Computed values

When cleavage along the (210) plane of cubic NaCl (space group Fm-3m, no. 225) (cut between atomic planes 1.25 Å apart, with Na and Cl outermost on both sides) is calculated with PBEsol on rescaled r2SCAN geometries (remark: not checked against measurements; may be a few % off, from the grid), the peak traction (in rigid separation, estimated at r2SCAN's peak opening) is 3.68 GPa. We ran DFT (r2SCAN) on cleavage on the (0001) plane of ZnS (space group P63mc) (wurtzite structure, cut between atomic planes 2.34 Å apart, with Zn outermost on one side and S on the other) (remark: not checked against measurements) and found that its peak traction (in rigid separation) is 17.2 GPa and its opening at the peak traction is 0.6 Å.